DFT results

formula	symmetry	functional	result
LaAuAs	P63/mmc	r²SCAN	interband ε$_{2}$ at 0.5 eV 17; interband ε$_{2}$ at 0.75 eV 14; interband ε$_{2}$ at 1 eV 16; interband ε$_{2}$ at 1.25 eV 20; interband ε$_{2}$ at 1.5 eV 24; interband ε$_{2}$ at 2 eV 13
C$_{19}$H$_{14}$Au$_{2}$Cl$_{2}$NP	P$\bar{1}$, #2	r2SCAN+rVV10	principal EFG component V$_{zz}$ at the N site -1.70 ×10²¹ V/m²; nitrogen electric field gradient (EFG) asymmetry parameter 0.87; absolute value of eQV_zz/h at the nitrogen nucleus 0.842 MHz; highest ν$_{NQR}$(N) 0.815 MHz; principal EFG component V$_{zz}$ at the P site -5.66 ×10²¹ V/m²; phosphorus electric field gradient (EFG) asymmetry parameter 0.33
Ba3 In4 Zn1	Pmmn, #59	r²SCAN	D(E$_{F}$) 0.45 per eV per atom
Au1 Fe1 La2 N1	P4/mmm, #123	r²SCAN	lanthanum 5d occupation number per atom 2.1; mean energy of the filled lanthanum 5d states measured from the Fermi level -2.42 eV; lanthanum 4f occupation number per atom 0.2; mean energy of the filled lanthanum 4f states measured from the Fermi level -2.27 eV; iron 3d occupation number per atom 6.5; mean energy of the filled iron 3d states measured from the Fermi level -2.70 eV
rubidium superoxide (RbO$_{2}$)	Immm, #71	r²SCAN	oxygen site moment 0.32 Bohr magnetons
Al2 C1 Ca1 Fe2	P4/mmm, #123	HSE06	computed band-gap energy 0.0 eV
Cr1 Si6 Ta2	C222, #21	r²SCAN	D(E$_{F}$) 0.15 per eV per atom
YPt2In7	I4/mmm	r²SCAN	abs. cross section per particle volume (small sphere in water, 400–700 nm) 14 μm²/μm³; abs. cross section per particle volume (small sphere in water, 700–1350 nm) 4.4 μm²/μm³
kalsilite-type KFeSiO$_{4}$	-	r2SCAN+U shifted to the HSE06 gap	zero-frequency electronic refractive index 1.65; ε$_{∞}$ 2.73; refractive index n (λ = 589 nm) 1.68; static electronic birefringence 0.004; birefringence at a wavelength of 589 nm 0.009; Abbe coefficient 29
NaCl·2H2O	P21/c	r2SCAN+rVV10	mean atoms-in-molecules (AIM) basin volume for Na 8.4 Å^3; mean atoms-in-molecules (AIM) basin volume for O 19.6 Å^3; mean atoms-in-molecules (AIM) basin volume for H 2.3 Å^3; mean atoms-in-molecules (AIM) basin volume for Cl 34.0 Å^3
Ag1 Ba1 In1 Sn2	I4mm, #107	r²SCAN	principal EFG component V$_{zz}$ at the Ba site 2.31 ×10²¹ V/m²; barium electric field gradient (EFG) asymmetry parameter 0.00; absolute value of eQV_zz/h at the barium nucleus 13.2 MHz; highest ν$_{NQR}$(Ba) 6.60 MHz; principal EFG component V$_{zz}$ at the Ag site -2.53 ×10²¹ V/m²; silver electric field gradient (EFG) asymmetry parameter 0.00
Ag5 Sn7 Sr1	Imm2, #44	r²SCAN	density of states at the Fermi level with spin-orbit coupling 0.35 per eV per atom